When CrNdGe3 (space group P63/mmc) is calculated with DFT-r2SCAN, the incompressibility is 82 GPa.
When InRhCa (space group P-62m) is calculated with DFT-r2SCAN, the incompressibility is 81 GPa.